Calculated properties

Within r2SCAN + SOC, Tl3MgHg2F9 (thallium magnesium mercury fluoride) (P-3m1) is found to have a r2SCAN gap with the coupling of 3.30 eV.

CaMgPdGa2 intermetallic (Imm2) was studied in r2SCAN, where its unscreened plasma energy of free electrons equals 5.83 eV, its least unscreened plasma energy over polarisations equals 5.40 eV, its lowest plasmon equals 12.22 eV, its plasmonic quality −ε1/ε2 at 633 nm equals 0.65, its sunlight absorbed by an opaque piece equals 33 % and its daylight through a 10 nm film equals 30 %.

Within r2SCAN shifted to the HSE06 gap, LiSrPO4 (lithium strontium orthophosphate) (P61) is found to have a refractive index at long wavelengths of 1.61, an electronic permittivity of 2.59, a refractive index at 589 nm of 1.62, a birefringence at long wavelengths of 0.006, a birefringence at 589 nm of 0.006 and a Abbe number of 78.

C16H22Ce2O14P4 (P-1) was studied in r2SCAN+rVV10, where its other spins edge below the valence band top equals 2.38 eV and its other spins edge above the conduction band bottom equals 0.40 eV.

Within r2SCAN, PaSiB (P-6m2) is found to have a states at the Fermi level per eV per atom of its element (Pa 6d) of 0.20, a states at the Fermi level per eV per atom of its element (Pa 5f) of 0.90, a states at the Fermi level per eV per atom of its element (Si 3p) of 0.045 and a states at the Fermi level per eV per atom of its element (B 2p) of 0.075.

Within r2SCAN, Sc2CoPdGa4 intermetallic (Amm2) is found to have a mean Bader charge (Sc) of 1.57 e, a mean Bader charge (Co) of -0.76 e, a mean Bader charge (Pd) of -1.26 e and a mean Bader charge (Ga) of -0.28 e.

Within r2SCAN, NpZn3P3 (neptunium zinc phosphide) (P63/mmc) is found to have a states at the Fermi level of 0.066 per eV per atom.

Within r2SCAN+rVV10, Sr3ZnGa (Cmcm) (remark: metallic, and in good metals electrons carry most of the heat) is found to have a bulk over shear modulus of 1.46, a longitudinal sound speed of 3.40 km/s, a transverse sound speed of 2.03 km/s, a mean sound speed of 2.25 km/s, a Debye temperature of 208 K and a minimum lattice thermal conductivity of 0.40 W/(m K).